Computed values

At the DFT-PBEsol level, Zn-doped layered hexagonal BeO (16.7% of cation sites, layers held flat) (stress-free, one quasi-random Be40Zn8O48 cell) (remark: not checked against measurements) shows a ΔE vs. wurtzite (B4) of 266.7 meV per formula unit.
At the r2SCAN with semicore states level, a Ga atom (bonded to 4 O at 1.80 to 1.92 Å) in amorphous In-Ga-O with In:Ga = 1:1 (defect-free, quenched sample 6) (remark: such values missed their lab check; a learned potential made the glass; the sign means little, as η is near 1) shows a ⁷¹Ga quadrupolar coupling constant C_Q of -28.2 MHz.